Calculated properties

Compound & Symmetry & System & Method & Result \\
\hline
Pd & Fm$\bar{3}$m & -1.2% uniaxial strain along [001] & GFN1-xTB (tight binding) & energy relative to the unstrained cell -0.095 meV/atom; uniaxial stress, positive in tension -0.185 GPa \\
L12 ScAl$_{3}$ & - & -1.5% biaxial strain in the (110) plane & PET-OMAD-S (machine-learned potential) & energy relative to the unstrained cell 4.720 meV/atom; mean in-plane stress, positive in tension -3.032 GPa \\